Computed values

H$_{2}$PO$_{4}$⁻-promoted Si–O bond hydrolysis of the SiO$_{2}$ cluster model Si(OH)F$_{2}$-OSiH$_{3}$ in water, 3 extra explicit H2O, [etchant] = 1 M, associative alternative to the lowest pathway found by PBE0-D3(BJ)/SMD//B3LYP-D4 (remark: this method missed its lab check) → effective activation Gibbs energy at 25 °C (maximum rise above the lowest preceding minimum, reactants included) 37.0 kJ mol⁻¹
EtCp-covered Ru(0001), 1.59 nm² of surface per periodic cell by rev-vdW-DF2 (remark: not checked against measurements) → ΔE$_{f}$ per adsorbate at 0.6 nm^-2 vs. CH$_{4}$(g) and H$_{2}$(g), mean 4.49 eV, ΔE$_{f}$ per adsorbate at 1.3 nm^-2 vs. CH$_{4}$(g) and H$_{2}$(g), mean 4.60 eV, ΔE$_{f}$ per adsorbate at 1.9 nm^-2 vs. CH$_{4}$(g) and H$_{2}$(g), mean 4.67 eV, ΔE$_{f}$ per adsorbate at 2.5 nm^-2 vs. CH$_{4}$(g) and H$_{2}$(g), mean 4.73 eV, ΔE$_{f}$ per adsorbate at 3.1 nm^-2 vs. CH$_{4}$(g) and H$_{2}$(g), mean 5.30 eV, ΔE$_{f}$ per adsorbate at 4.4 nm^-2 vs. CH$_{4}$(g) and H$_{2}$(g), mean 6.07 eV
Si(111) covered by 1 ML H (one per top Si atom), etch step (*Si)SiI3 + I(g) → *Si• + SiI4(g) (I• breaking the last Si-Si back bond), simulation cell with a 1.15 nm² cross-section parallel to the surface by rev-vdW-DF2//r2SCAN+rVV10 (remark: not checked against measurements; its electronic state is in doubt; without the halogen atom's spin-orbit coupling) → reaction energy from the separated reactants to the adsorbed products, before desorption -0.70 eV
tin-doped 4H-SiC (P6_3mc) containing 1.0×10²¹ cm⁻³ of substitutional Sn_C (2.08% of that sublattice), ordered array of neutral impurities on hexagonal (h) sites, 4 nearest-neighbor Si, pure host's r2SCAN lattice, local symmetry 3m, spin-orbit coupling neglected by LAK on r2SCAN geometries (remark: not checked against measurements; another form is close in energy, and other methods may prefer it) → doping-induced shift of the lowest level of the split conduction band edge -0.319 eV, fraction of conduction-band-edge spectral weight in the lowest of the split levels 26 %, ΔE of the second-lowest split CBM level (doped minus undoped) 0.039 eV, spectral weight of the second-lowest level of the split conduction band edge 65 %
amorphous SiO$_{2}$ with 4.1 × 10¹⁴ OH groups/cm², reaction O-H* + WF6 → O-WF5* + HF (first ligand exchange), calculated in a cell of 1.45 square nanometers by HSE06-D3(BJ)//r2SCAN+rVV10 (remark: r2SCAN+rVV10 missed its lab check on barriers; one patch of a glass that a learned potential made) → ΔE‡ relative to the adsorbed reactants 0.72 eV, saddle-point energy relative to the reactant asymptote 0.07 eV, reverse barrier from the adsorbed products 0.48 eV, effective barrier with desorption included (largest climb from any state to a later one along the reaction path) 0.75 eV
gas-phase reaction B(OMe)3 + HF → BF(OMe)2 + MeOH by PBE0-D3(BJ) → modulus of the imaginary harmonic frequency of the transition structure 909 1/cm, F···H separation in the TS structure for the bond undergoing scission 1.209 Å, B···O separation in the TS structure for the bond undergoing scission 1.521 Å, O···H separation in the TS structure for the nascent bond 1.148 Å, B···F separation in the TS structure for the nascent bond 1.777 Å
rutile-structured TiO$_{2}$ with Ti-site Si substitution (3 in 8 f.u.), one quasirandom arrangement, vanishing stress tensor, sp. gr. P-1 by PBEsol (remark: not checked against measurements; functionals give different space groups) → minimum Γ-point optical phonon wavenumber (24-atom cell, without LO/TO splitting) 109 1/cm, max. optical phonon freq. at Γ (24-atom cell, no NAC) 851 1/cm
bare C54-TiSi2(001), reaction MoCl5 → MoCl4* + Cl* at a full inhibitor layer of butanethiol (bound by BuSH → C4H9S* + H*; 5.1 per nm²), less one molecule per cell,, 1.57 nm² cell by r2SCAN+rVV10 (remark: not checked against measurements; the slab has a lower form) → E(adsorbed products) − E(separated reactants) -1.03 eV
intermediate of the gas-phase silylation RhCp(CO)2 + SiH4 → Rh(SiH3)(CO)2 + CpH, singlet state, reacting bonds present: old Rh–C and new Rh–Si only by ωB97X-D3(BJ) → ΔS with respect to the free reactants at 298 K and 1 bar -139.3 J/(mol K), r_Rh–H (extra reactant–reactant bond) 1.57 Å, MBO(Rh–H) for the additional bond between reactants 1 and 2 0.80, sum of Hirshfeld charges on the atoms of the first reactant 0.13 e
As-for-Si substitution at the Si-terminated CoSi$_{2}$(111)/Ta-terminated TaN(0001) (WC-type) CSL interface, one impurity atom per 0.86 nm², near-coincidence match of 7:12 surface cells, in-plane rotation 10.9°, misfit accommodated by straining TaN -2.2% and -2.2% by RPBE (remark: the same calculation in r2SCAN missed its lab check; an idealized interface, with no sites tried inside the TaN; the conductor would break within itself first) → change in Griffith work of interfacial separation per solute atom (Rice-Wang, negative if embrittling), solute on the CoSi$_{2}$ fracture surface -1.02 eV
decomposition of adsorbed SiH$_{3}$CH$_{3}$ to adsorbed SiH$_{2}$CH$_{3}$ and adsorbed H on silicon-terminated HfSi(210) (indexed with b < c < a) by RPBE//rev-vdW-DF2 (remark: not checked against measurements) → reaction energy relative to isolated adsorbed species, without coadsorbate interactions -0.06 eV
amorphous InGaZnO$_{4}$ quenched at 270 K/ps, In atom (bonded to 5 O; 3.74 Å from the defect) at interstitial H (charge -1; as a hydroxyl; nearest metals Ga at 2.5 Å, In at 2.7 Å, Zn at 3.0 Å, In at 3.4 Å and In at 3.5 Å) by r²SCAN (remark: not checked against measurements; a learned potential made the glass; it may ionize in a larger cell; metals trap two of the electrons, and in HSE06 such forms are almost never as stable as charge +1; without the cell's charged background, about 0.2 eV higher per unit of positive charge; with the core hole its sign may differ) → initial-state chemical shift of the In 1s binding energy from its mean in the defect-free film -0.23 eV, initial-state In 1s core-level shift (CLS) from the same atom's binding energy in the pristine structure -0.42 eV
initially bare bixbyite In2O3(111), after replacing 3.4 O per nm² by S, simulation cell with a 1.78 nm² cross-section parallel to the surface by r2SCAN+rVV10 → mean net atomic charge (Bader) of added S with 3 In neighbors -0.90 e, mean S-In bond length for added S bonded to 3 In 2.519 Å
monoclinic HfO$_{2}$ (P2$_{1}$/c), Cu substituting for Hf ($\mathrm{Cu_{Hf}}$), charge -1, spin 1, about C1 symmetry, nucleus: O with 1 Cu at 2.12 Å and 3 Hf at 2.13 to 2.23 Å, 2.12 Å from the atom with the most spin by HSE06 (remark: the ground state is unsure) → oxygen-17 hyperfine interaction tensor eigenvalue closest to zero -13.3 MHz, ¹⁷O HFC principal value A$_{ii}$ (second largest in magnitude) -13.4 MHz, oxygen-17 hyperfine interaction tensor eigenvalue farthest from zero -38.9 MHz, core-polarization contribution to the ¹⁷O isotropic hyperfine coupling constant 6.58 MHz
reaction Ni(cyclo[CCHCHCHCH])(CH2CHCH2)* → Ni(CH2CHCH2)* + cyclo[CCHCHCHCH]* on Ni/Si-terminated NiSi(111) by r2SCAN+rVV10//rev-vdW-DF2 (remark: this method puts whole depositions too far uphill) → reaction energy relative to isolated adsorbed species, without coadsorbate interactions -0.80 eV
Sc2Ru12P7 (P-6), r2SCAN structure by r²SCAN → areal ballistic conductance for transport normal to the (0001) plane 0.418 ×10¹⁵ S/m², areal ballistic conductance for transport normal to the (10-10) plane 0.183 ×10¹⁵ S/m², areal ballistic conductance for transport normal to the (11-20) plane 0.185 ×10¹⁵ S/m², areal ballistic conductance for transport normal to the (10-11) plane 0.387 ×10¹⁵ S/m²